First-principles data

At the DFT-r2SCAN level, ThCu2 (space group P6/mmm, No. 191) shows a rms displacement at 298 K (Th, c) of 0.086 Å, a rms displacement at 298 K (Th, perpendicular to c) of 0.094 Å, a rms displacement at 298 K (Cu, c) of 0.127 Å and a rms displacement at 298 K (Cu, perpendicular to c) of 0.089 Å.
According to DFT-r2SCAN, DySnGe (space group Cmcm) has a rms displacement at 298 K (Dy, a) of 0.078 Å, a rms displacement at 298 K (Dy, b) of 0.079 Å, a rms displacement at 298 K (Dy, c) of 0.081 Å, a rms displacement at 298 K (Sn, a) of 0.081 Å, a rms displacement at 298 K (Sn, b) of 0.109 Å and a rms displacement at 298 K (Sn, c) of 0.085 Å.
According to DFT-r2SCAN, ScNi5 (space group P6/mmm, No. 191) has a rms displacement at 298 K (Sc, c) of 0.124 Å, a rms displacement at 298 K (Sc, perpendicular to c) of 0.081 Å, a rms displacement at 298 K (Ni, c) of 0.065 Å and a rms displacement at 298 K (Ni, perpendicular to c) of 0.080 Å.
According to r²SCAN+U, YCrTeO6 (space group P-31c, No. 163) has a rms displacement at 298 K (Y, c) of 0.060 Å, a rms displacement at 298 K (Y, perpendicular to c) of 0.070 Å, a rms displacement at 298 K (Cr, c) of 0.067 Å, a rms displacement at 298 K (Cr, perpendicular to c) of 0.054 Å, a rms displacement at 298 K (Te, c) of 0.059 Å and a rms displacement at 298 K (Te, perpendicular to c) of 0.051 Å.